{"compound": "bare Mo(110)", "system": "reaction RuCpEt(CO)2 → Ru(C5H5)Et(CO)* + CO* (RuCpEt(CO)2 = dicarbonyl(cyclopentadienyl)(ethyl)ruthenium), 1.12 nm² cell, gas at 10 Pa", "method": "transition-state theory on rev-vdW-DF2//r2SCAN+rVV10", "remark": "this method missed its lab check on sticking probabilities", "common logarithm of the net per-site reaction rate in s⁻¹ at 150 °C, competition from other reactions ignored": 4.0, "common logarithm of the net per-site reaction rate in s⁻¹ at 250 °C, competition from other reactions ignored": 3.6, "common logarithm of the net per-site reaction rate in s⁻¹ at 350 °C, competition from other reactions ignored": 3.2, "common logarithm of the net per-site reaction rate in s⁻¹ at 450 °C, competition from other reactions ignored": 2.8}
{"compound": "amorphous Si3N4 with 4.3×10¹⁴ cm⁻² NH2 and 4.3×10¹⁴ cm⁻² NH", "system": "reaction N-H* + Mo(NMe2)4 → N-Mo(NMe2)3* + HNMe2 (Mo(NMe2)4 = tetrakis(dimethylamido)molybdenum) at a full inhibitor layer of acetylacetone (enol) (bound by Hacac + NH2* → C5H7O2* + NH3; 3.4 per nm²), 1.16 nm² surface unit cell, gas-phase pressure of 10 Pa", "method": "transition-state theory on optB88-vdW//r2SCAN+rVV10", "remark": "not checked against measurements; from a constrained structure, not a true saddle; its edge-sharing tetrahedra may be unusually reactive; its electronic state is in doubt; one patch of a glass that a learned potential made; the final products' energy is unknown; the slab has a lower form; with estimated vibrations", "common logarithm of the net per-site reaction rate in s⁻¹ at 150 °C, competition from other reactions ignored": -77.2, "common logarithm of the net per-site reaction rate in s⁻¹ at 250 °C, competition from other reactions ignored": -63.0, "common logarithm of the net per-site reaction rate in s⁻¹ at 350 °C, competition from other reactions ignored": -53.3}
{"compound": "bare TiN(100)", "system": "reaction [CH3O]* + Ru(tmm)(CO)3 → [CH3O]Ru(tmm)(CO)2* + CO (Ru(tmm)(CO)3 = tricarbonyl(trimethylenemethane)ruthenium) at a full inhibitor layer of trimethoxy(propyl)silane (bound by Si(nPr)(OMe)3 → SiC5H13O2* + CH3O*; 1.7 per nm²), less one molecule per cell,, 1.78 nm² cell, gas at 10 Pa", "method": "transition-state theory on r2SCAN+rVV10", "remark": "not checked against measurements; a spectator ligand has slipped on or left its metal; from a constrained structure, not a true saddle; with estimated vibrations", "common logarithm of the net per-site reaction rate in s⁻¹ at 150 °C, competition from other reactions ignored": -11.8, "common logarithm of the net per-site reaction rate in s⁻¹ at 250 °C, competition from other reactions ignored": -7.1, "common logarithm of the net per-site reaction rate in s⁻¹ at 350 °C, competition from other reactions ignored": -5.3}
{"compound": "methylated amorphous SiO2 (a model of SiOCH), with 2.8 Si-CH3 and 1.4 OH per nm²", "system": "reaction O-[C5H10F3Si]* + Ru(EtCp)2 → O-Ru(EtCp)* + [C5H10F3Si]EtCp (Ru(EtCp)2 = bis(ethylcyclopentadienyl)ruthenium) at a full inhibitor layer of (dimethylamino)dimethyl(3,3,3-trifluoropropyl)silane (bound by SiMe2(C2H4CF3)(NMe2) + H* → SiC5H10F3* + C2H7N; 0.7 per nm²), 1.45 nm² cell, gas at 10 Pa", "method": "transition-state theory on r2SCAN+rVV10", "remark": "not checked against measurements; a higher saddle may lie on the way; from a constrained structure, not a true saddle; one patch of a glass that a learned potential made; the slab may have a lower form; with estimated vibrations", "common logarithm of the net per-site reaction rate in s⁻¹ at 150 °C, competition from other reactions ignored": -39.5, "common logarithm of the net per-site reaction rate in s⁻¹ at 250 °C, competition from other reactions ignored": -31.1, "common logarithm of the net per-site reaction rate in s⁻¹ at 350 °C, competition from other reactions ignored": -25.5}
{"compound": "clean Ru(0001)", "system": "reaction PhCOOH → C7H5O2* + H* (by O-H scission; PhCOOH = benzoic acid), 1.01 nm² surface unit cell, gas-phase pressure of 10 Pa", "method": "transition-state theory on optB88-vdW//r2SCAN+rVV10", "remark": "r2SCAN+rVV10 missed its lab check on sticking probabilities", "common logarithm of the net per-site reaction rate in s⁻¹ at 150 °C, competition from other reactions ignored": 4.4, "common logarithm of the net per-site reaction rate in s⁻¹ at 250 °C, competition from other reactions ignored": 4.3, "common logarithm of the net per-site reaction rate in s⁻¹ at 350 °C, competition from other reactions ignored": 4.3, "common logarithm of the net per-site reaction rate in s⁻¹ at 450 °C, competition from other reactions ignored": 4.2}
{"compound": "a-HfO2 (6.7 OH/nm²)", "system": "reaction O-H* + HfCp(NMe2)3 → O-Hf(C5H5)(NMe2)2* + HNMe2 (HfCp(NMe2)3 = (cyclopentadienyl)tris(dimethylamido)hafnium) at a full inhibitor layer of butanoic acid (bound by nPrCOOH + OH* → C4H7O2* + H2O; 5.0 per nm²), 1.19 nm² surface unit cell, gas-phase pressure of 10 Pa", "method": "transition-state theory on HSE06-D3(BJ)//r2SCAN+rVV10", "remark": "not checked against measurements; from a constrained structure, not a true saddle; one patch of a glass that a learned potential made; the final products' energy is unknown; with estimated vibrations", "common logarithm of the net per-site reaction rate in s⁻¹ at 150 °C, competition from other reactions ignored": -105.0, "common logarithm of the net per-site reaction rate in s⁻¹ at 250 °C, competition from other reactions ignored": -86.3, "common logarithm of the net per-site reaction rate in s⁻¹ at 350 °C, competition from other reactions ignored": -73.6}
{"compound": "amorphous Al2O3 with 7.2 OH per nm²", "system": "reaction O-H* + GaMe3 → O-GaMe2* + CH4 (GaMe3 = trimethylgallium) at a full inhibitor layer of (dimethylamino)trimethylsilane (bound by SiMe3(NMe2) + H* → SiC3H9* + C2H7N; 2.7 per nm²), 1.11 nm² cell, gas at 10 Pa", "method": "transition-state theory on ωB97M-V//r2SCAN+rVV10", "remark": "not checked against measurements; one patch of a glass that a learned potential made; the slab has a lower form; with estimated vibrations", "common logarithm of the net per-site reaction rate in s⁻¹ at 150 °C, competition from other reactions ignored": -6.4, "common logarithm of the net per-site reaction rate in s⁻¹ at 250 °C, competition from other reactions ignored": -5.6, "common logarithm of the net per-site reaction rate in s⁻¹ at 350 °C, competition from other reactions ignored": -5.0}
{"compound": "clean W(110)", "system": "reaction Ru(tmm)(CO)3 → Ru(tmm)(CO)2* + CO* (Ru(tmm)(CO)3 = tricarbonyl(trimethylenemethane)ruthenium) at a full inhibitor layer of acetic acid (bound by AcOH → C2H3O2* + ½ H2; 7.4 per nm²), less one molecule per cell,, 1.48 nm² surface unit cell, gas-phase pressure of 10 Pa", "method": "transition-state theory on r2SCAN+rVV10", "remark": "not checked against measurements; a lower path may exist; an unconfirmed saddle; the inhibitors move aside, over an unknown barrier; with estimated vibrations", "common logarithm of the net per-site reaction rate in s⁻¹ at 150 °C, competition from other reactions ignored": -25.0, "common logarithm of the net per-site reaction rate in s⁻¹ at 250 °C, competition from other reactions ignored": -20.9, "common logarithm of the net per-site reaction rate in s⁻¹ at 350 °C, competition from other reactions ignored": -18.0}